DFT results

Within r2SCAN, NbMo₈ (space group I4/mmm) (biaxial ε_∥ = -1%, (001) plane) is found to have a strain normal to the (001) plane of 0.671 %. Within r2SCAN+D3(BJ), As (space group P4₂/mnm) is found to have a density of 5.522 g/cm³, a mean distance to the nearest neighbour of 2.274 Å, a lattice constant a of 3.867 Å, a lattice constant c of 6.027 Å and a mean distance from the As site to its first shell of neighbours of 2.274 Å. Measurements on As (metallic (trigonal), R-3m) find a density of 5.75 g/cm³.